- Cs2CrI3Br [No. 31]: r2SCAN+U (remark: the magnetic order is undecided) maximum local magnetic moment 3.59 μ_B, magnetic polarization J 0.00 T, min(E_non-FM) − EFM 0.0 meV per magnetic atom
- HfTiMn4Rh6 [C2/m]: DFT (PBE) V/N 14.8 Å^3/atom
- NaCa2N6 [No. 71]: DFT (r2SCAN) net magnetization 0.00 μ_B/atom
- Fe2AlB2 [P4/mbm], transition: Curie: PBE linear response, mean field mean-field TC from linear-response exchange parameters 827 K
- ThUCl8 [No. 82]: r2SCAN+U density ρ 4.68 g/cc, energy above the convex hull of competing phases 7 meV per atom
- Na2Co3I8 [No. 166]: r2SCAN+U calculated E_gap 2.01 eV
- RbKGe2Cl6 [No. 6]: hybrid DFT (HSE06) calculated Eg^dir 4.57 eV
- HgMo3Te3 [No. 176]: DFT (r2SCAN) heat of formation -0.21 eV/atom